- one HCl molecule on free-standing monolayer h-BN with a ten-atom hole (two fused rings) whose 8 rim atoms each carry one H, the relaxed defect's two sides differ, and one is called the upper, in its physisorption well on the upper side: r2SCAN+rVV10 computed E<sub>LUMO</sub> − E<sub>HOMO</sub> at Γ (94 sheet atoms per periodic cell) 4.96 eV
- one H2 molecule on free-standing monolayer 1H-MoS2 with one S vacancy in the upper face, in its physisorption well on the upper side: HSE06-D3(BJ) on r2SCAN+rVV10 geometries (remark: the molecule can also react with the sheet) computed E<sub>LUMO</sub> − E<sub>HOMO</sub> at Γ (80 sheet atoms per periodic cell) 1.72 eV